Within HSE06 hybrid DFT, the neutral point defect Nb_W in Mn4WNb (F-43m, No. 216) (supercell size: 24 atoms) is found to have a DOS near E_F (about ±0.4 eV) of 0.666 states/eV per atom, a spin polarization near E_F of 21.09 %, a net spin magnetic moment per cell of 44.2 Bohr magnetons and a largest local magnetic moment (spin contribution) of 3.398 Bohr magnetons.
A thin (010)-oriented layer of TaHf5C6 (film thickness ~15 Å, {110}-oriented with respect to the parent cubic axes, B in place of the outermost C) was studied in HISS, where its DOS near E_F (about ±0.2 eV) equals 0.248 states/eV per atom.
A thin (001)-oriented layer of IrLaGe2 (~9 Å thick, outermost Ir replaced by Cu) was studied in r2SCAN meta-GGA, where its DOS near E_F (about ±0.2 eV) equals 0.476 states/eV per atom.
Within WC, the neutral point defect V_Sn (site 2 of 3) in Sn3CdPb3Te7 (P1, No. 1) (vs. pure elements, 28 atoms/cell) (remark: doubtful: it includes the strain energy of another functional's geometry) is found to have an energy of formation of 1.58 eV.
Within r2SCAN meta-GGA, the point defect Ag_Pt in PtNbSi (Pnma, No. 62) (sublattice concentration 1/8) is found to have a DOS near E_F (about ±0.4 eV) of 0.498 states/eV per atom.
Within MACE-MPA-0 (machine-learned potential), SnAu2Mg (Fm-3m, No. 225) is found to have an elastic stiffness c11 of 69.31 GPa, an elastic stiffness c12 of 72.15 GPa and an elastic stiffness c44 of 8.22 GPa.
Within PET-OMAD-S (machine-learned potential), the neutral point defect V_Hg (site 2 of 2) in ZnHg2Cd3Te6 (Pm, No. 6) (vs. pure elements, 24 atoms/cell) is found to have an energy of formation of 1.75 eV.
A (110)-oriented surface of GaIr2W (P4/mmm, No. 123) (10.0 Å thick) was studied in PET-OMAD-S (machine-learned potential), where its specific surface energy equals 2.62 J m-2.
Within HSE06 hybrid DFT, a (010)-oriented surface of CrLiGe2O6 (C2/c, No. 15) (8.5 Å thick) is found to have a specific surface energy of 1.74 J m-2.
Within r²SCAN+D3(BJ)-ATM+SOC, GaAuS2 (Cc, No. 9) is found to have a calculated min. direct gap of 2.082 eV.
A neutral W vacancy (next to 3 Mo and 5 W) in TaW4Mo (P21/m) (24-atom cell) was studied in r2SCAN meta-GGA, where its average outward relaxation of the first-neighbor shell around the defect equals -0.018 Å and its displacement d_max of the most displaced host atom equals 0.050 Å.
A (001)-oriented surface of Al3LaO6 (C2/c, No. 15) (5.4 Å thick) was studied in PBEsol+D3(BJ) (remark: doubtful: it includes the strain energy of another functional's geometry), where its specific surface energy equals 1.69 J m-2.
The point defect Zn_Tl in TlPdYb (P31m, No. 157) (sublattice concentration 1/9) was studied in HSE06 hybrid DFT, where its substitution energy equals 0.11 eV.
Within HSE12s, the neutral point defect O_i in Zr6HfN7 (C2/m, No. 12) (supercell size: 28 atoms) is found to have a DOS near E_F (about ±0.4 eV) of 0.238 states/eV per atom.
Within r2SCAN meta-GGA, the neutral point defect V_Ni (next to 8 Ni and 4 Sb) in InNi6Sb (P4/mmm, No. 123) (vs. pure elements, 32 atoms/cell) is found to have an energy of formation of 0.75 eV.
Within DFT (PBEsol), HfTiNiSi3 (Pm) is found to have a DOS near E_F (about ±0.4 eV) of 0.671 states/eV per atom.